DFT results

NiPtF6 (R-3) by LDA -> net magnetic moment μ 0.25 μB/atom; vs measured: saturation moment per atom = 0.136 μB (LiSbF6 type, 4.2 K, magnetization vs 1/H)
Sr2HfZrO6 (P4/mmm), on the lattice of Ba2HfZrO6 by HSE06@PBE -> calculated energy gap 5.27 eV